Compound & Symmetry & Case & Functional & Remark & Result \\
\hline
the gas-phase protolysis SiF4 + (CH3)3CNH2 → SiF3NHC(CH3)3 + HF & - & - & transition-state theory with Eckart tunneling on ωB97M-V//ωB97X-D3(BJ) & this method missed its lab check on rates & log10 of the rate constant in cm³ molecule⁻¹ s⁻¹ (100 °C, high-pressure limit) -26.9; log10 of the rate constant in cm³ molecule⁻¹ s⁻¹ (200 °C, high-pressure limit) -24.3; log10 of the rate constant in cm³ molecule⁻¹ s⁻¹ (300 °C, high-pressure limit) -22.6; log10 of the rate constant in cm³ molecule⁻¹ s⁻¹ (400 °C, high-pressure limit) -21.4 \\
Ta(110) (clean surface) & - & ordered monolayer of the phosphonic acid C8H19O3P (R-PO(OH)2 → RPO3* + H2, R = octyl), 4.35 molecules per nm², 1 per cell & rev-vdW-DF2 & - & number of gauche bonds in the tails 0 per cell; mean number of bonds to the surface 3 per molecule; mean bond length from the molecule's O to the surface's Ta 2.07 Å \\
pristine RuAl(110) & - & C atom (in C14H17Ru; bonded to H, 2 C and Ru, and to Ru of the surface) of reacted Ru(EtCp)2 (split into C14H17Ru (on Al and Ru) and H (on Ru)), coverage 1.00 per nm² & RPBE ΔSCF on r2SCAN+rVV10 geometries & not checked against measurements; other products may be lower & core-level C 1s binding-energy shift (relative to C bonded to H, 2 C and Ru in gaseous Ru(EtCp)2, the lower in binding energy of 2 such, after adding the adsorbate-free surface's work function) -0.68 eV \\
AlN & - & complex formed by a C dopant on a N site and an O dopant on a N site (C$_{N}$–O$_{N}$), charge +1, spin 1/2, about C1 symmetry, nucleus: O with 4 Al at 1.93 to 1.96 Å, part of the defect, 3.13 Å from the atom with the most spin & PBEsol on HSE06 geometries & - & isotropic ¹⁷O hyperfine coupling a 1.73 MHz; axial ¹⁷O hyperfine coupling b (A∥ = a + 2b) -0.08 MHz; net spin on the atom (in its Voronoi cell) -0.002 electrons \\
the gas-phase dissociation GaCl2(NiPr2)⁻ → GaCl(NiPr2) + Cl⁻ & - & - & ωB97M-V//ωB97X-D3(BJ) & not checked against measurements & dissociation energy at 0 K 1.93 eV \\
a-In-Zn-O (cation ratio In:Zn = 5:1) & - & In atom (bonded to 5 O; 3.75 Å from the defect) at an O vacancy (charge 0; the missing O was bonded to 2 In and 1 Zn; nearest metals Zn at 1.7 Å, In at 2.1 Å, In at 2.5 Å, Zn at 2.7 Å and In at 3.0 Å) & DFT (r2SCAN) & such values missed their lab check, which had only other elements; a learned potential made the glass; it may ionize in a larger cell & quadrupole coupling C_Q of ¹¹⁵In 231 MHz; field-gradient asymmetry η 0.79 \\
Zr in place of one Cu atom 4.1 Å below the Cu(111) surface & - & - & r2SCAN+rVV10 on rescaled rev-vdW-DF2 geometries & the same calculation in rev-vdW-DF2 missed its lab check on pure metals & substitution energy (Zr taken from solid Zr, Cu returned to solid Cu) 0.71 eV \\
polar orthorhombic (Pca21) ZrO$_2$ with Sr on 6.25% of the cation sites and Nb on 12.5% of the cation sites & - & stress-free, one quasi-random Zr26Nb4Sr2O64 cell, uniform polarization reversal with oxygen crossing the cation planes, through Pbcm & r2SCAN+rVV10 & not checked against measurements & switching barrier 116.0 meV per formula unit; energy of the reversed state relative to the start, with the dopants left in place 2.7 meV per formula unit; spontaneous polarization (half the charge switched along c) 72.6 μC/cm² \\
W/o-ZrO$_2$/W stack in short circuit ((001)-oriented Pca2_1 film, (110)-oriented metal) & - & 8 cation planes thick, bcc W strained to fit the film, abrupt single-domain model, polarization counted from cubic fluorite, with 1/2 N added for each outermost cation at its top interface, polarized away from the top interface & RPBE on r2SCAN+rVV10 geometries & not checked against measurements; includes any change in the interface's reconstruction & energy change from the stoichiometric interface (relative to N2 at 0 K, uncorrected) -1.58 eV per N added \\
anatase TiO$_2$ & - & Ti monovacancy (V$_{Ti}$), net spin 2 μB at charge 0 and 1 μB at charge -1, in a metastable form at charge 0 & DD-r2SCAN + one-dimensional multiphonon theory with HSE06 coupling & one charge is never the lowest (negative U); one vibration describes it poorly; other routes probably dominate; such values missed their lab check badly, and real capture can be far faster & direct multiphonon capture cross-section at 300 K (electron capture at charge 0) 1.2e-20 cm² \\
InGaZnO$_4$ in the amorphous phase & - & O atom (bonded to 1 In, 2 Ga and 1 Zn; to 3 In and 1 Ga without the defect; 1.86 Å from the defect) at an O vacancy with one H 3.4 Å away (charge -1; as H on metal; the missing O was bonded to 3 In and 1 Ga; the metals nearest to the vacant site are Ga at 1.5 Å, Zn at 1.9 Å, Ga at 2.2 Å, Zn at 3.2 Å and Ga at 3.3 Å) & DFT (r2SCAN) & not checked against measurements; a learned potential made the glass; metals trap two of the electrons, and in HSE06 such forms are almost never as stable as charge +1; without the cell's charged background, about 0.2 eV higher per unit of positive charge; with the core hole its sign may differ & initial-state O 1s binding-energy shift (relative to its element's mean in the defect-free film) 0.48 eV; initial-state O 1s binding-energy shift (relative to the same atom without the defect) 0.29 eV \\
activated complex in the gas-phase protolytic reaction between ReCl$_5$ and H$_2$O$_2$ that yields Re(OOH)Cl$_4$ and HCl & - & triplet path & ωB97X-D3(BJ) & - & magnitude of the imaginary frequency 940 cm-1; total Hirshfeld charge on the first reactant's atoms -0.03 e; net spin population on the first reactant's atoms 1.98 \\
gaseous HfCl4(PH3) & - & name: tetrachloro(phosphine)hafnium & binary-encounter-Bethe (BEB) theory on G0W0 levels//ωB97X-D3(BJ) & not checked against measurements & peak total electron-impact ionization cross section 22.6 Å²; electron energy at the peak of the ionization cross section 66 eV \\
the reaction NbCp(CO)4(g) + 10/3 SiH2I2(g) → NbSi2(s) + 5/3 CH3CCH(g) + 4/3 SiI2(g) + 4 CO(g) + 1/2 H2(g) + 4 HI(g) & - & - & RPBE//rev-vdW-DF2 & this method missed its lab check, putting depositions too far uphill & electronic reaction energy 7.69 eV; reaction free energy with each gas at 1 bar (200 °C) 2.36 eV; reaction free energy with each gas at 1 bar (300 °C) 1.34 eV; reaction free energy with each gas at 1 bar (400 °C) 0.33 eV \\
Al(CH$_3$)$_3$* → Al(CH$_3$)$_2$* + CH$_3$* step on a mixed Al/Rh-terminated RhAl(110) slab carrying 7.9 co-adsorbed CH$_3$ per nm² beforehand & - & 1.01 nm² cell & optB88-vdW//rev-vdW-DF2 & the same calculation in rev-vdW-DF2 missed its lab check on clean surfaces' barriers; the barrier may be too high, as the path starts above the reactants' lowest state; it binds differently on the clean surface; the clean surface's value is doubtful & energy of the transition state less that on the clean surface, both relative to the gas 2.57 eV \\
SiH$_2$OCH$_3$* → CH$_3$O* + SiH$_2$* on the Si-terminated HfSi(210) surface (b < c < a) & - & - & rev-vdW-DF2 & this method missed its lab check & activation barrier from the adsorbed reactant 0.53 eV \\
rock-salt AlN co-doped with 16.7 at.% Ga and 16.7 at.% Gd (cation basis) & - & stress-free, one quasi-random Al32Ga8Gd8N48 cell & DFT (LDA) & the same calculation in r2SCAN+rVV10 missed its lab check & energy relative to the wurtzite phase 355.6 meV per formula unit \\
intermediate in the aqueous cleavage of the Si-Si bond of SiF3-SiH2PH2 (a cluster model of phosphorus-doped silicon) by water & - & 3 further explicit waters, in pure water, associative path; at this point: adduct & B3LYP-D4/C-PCM & - & Si-Si distance (bond to the leaving group) 2.347 Å; Si-O distance (new bond) 1.693 Å; angle between the new bond and the bond to the leaving group 122 degrees \\
In$_2$O$_3$ in the amorphous phase & - & O atom (bonded to 3 In; 3.34 Å from the defect) at an O vacancy (charge 0; the missing O was bonded to 4 In; nearest metals In at 2.0 Å, In at 2.2 Å, In at 2.5 Å, In at 2.5 Å and In at 3.4 Å) & DFT (r2SCAN) & such values missed their lab check; a learned potential made the glass; it may ionize in a larger cell & quadrupole coupling C_Q of ¹⁷O 5.41 MHz; field-gradient asymmetry η 0.66 \\
a-In-Ga-O (cation ratio In:Ga = 1:1) & - & O atom (neighbours Ga at 1.86 Å (which has 4 O), Ga at 1.90 Å (5 O), In at 2.10 Å (6 O)), defect-free, quenched sample 7 & LAK ΔSCF on r2SCAN geometries & not checked against measurements; a learned potential made the glass & core-level O 1s binding-energy shift (relative to its element's mean in the defect-free film) -0.20 eV \\
AuAl2 & Fm-3m & Co on Au's site, rich limits set by the pure elements or spontaneous vacancies, ignoring other compounds & RPBE on r2SCAN geometries & not checked against measurements & solution energy (Au-rich, Co from bulk Co) 0.10 eV; solution energy (Al-rich, Co from bulk Co) -1.15 eV \\
amorphous indium gallium zinc oxide with an atomic ratio of In:Ga:Zn = 1:4:1 & - & O atom (bonded to 2 Ga and 1 Zn; 3.83 Å from the defect) at interstitial H (charge +1; as a hydroxyl; nearest metals Ga at 2.3 Å, Zn at 2.4 Å, Zn at 2.4 Å, Ga at 2.7 Å and Ga at 3.0 Å) & DFT (r2SCAN) & not checked against measurements; a learned potential made the glass; without the cell's charged background, about 0.2 eV higher per unit of positive charge; with the core hole its sign may differ & initial-state O 1s binding-energy shift (relative to its element's mean in the defect-free film) 0.04 eV; initial-state O 1s binding-energy shift (relative to the same atom without the defect) 0.03 eV \\
initially clean Mo(110) with 7.2 Br atoms added per nm² & - & recoil ejection of Br from the surface, kick along the outward normal to the Br atom, which has 3 Br-Mo bonds to the surface and is outermost, 0.84 nm² cell at 0 K & r2SCAN molecular dynamics & not checked against measurements & outward kinetic energy left to the Br once it has escaped (estimated after a recoil of 4.202 eV) 0.22 eV; outward kinetic energy left to the Br once it has escaped (estimated after a recoil of 5.535 eV) 1.58 eV \\
CaMgSi$_2$O$_6$ glass & - & reaction Mg-O + HF → Mg-F + H-O of one molecule with one Mg-O bond, at one 1.97 Å bond picked as typical, with the attacked Mg bonded to 4 O, and the leaving O to 1 Si and 2 Mg at angles of 112° and 125° to the bond, in the product & r2SCAN+rVV10 & a learned potential made the glass; other bonds change too; the molecule falls apart with no barrier; the attacked bond doesn't fully break & distance from the attacked Mg to the leaving O 2.23 Å; distance from the attacked Mg to the molecule's F 2.09 Å; distance from the molecule's F to the transferred H 1.37 Å; distance from the leaving O to the transferred H 1.03 Å \\